The etch step *Zn + *OH + HF(g) + NH3(g) → *Zn-F + H2O(g) + NH3(g) (HF turning OH into H2O, with NH3 as the proton's relay, with its F going to Zn) on OH-covered amorphous InGaZnO4 (6.9 nm⁻²) (1.16 nm² cell) was studied in r2SCAN+rVV10 (remark: one patch of a glass that a learned potential made; the saddle covers only a later part of the step; the surface is metastable, as it has a lower form), where its Zn-F distance at the transition state (a bond that the reaction forms) equals 1.93 Å, its N-H distance at the transition state (a bond that the reaction forms) equals 1.03 Å, its O-H distance at the transition state (a bond that the reaction forms) equals 1.17 Å, its F-H distance at the transition state (a bond that the reaction breaks) equals 1.73 Å, its N-H distance at the transition state (a bond that the reaction breaks) equals 1.34 Å and its O-In distance at the transition state (a bond that the reaction breaks) equals 2.13 Å.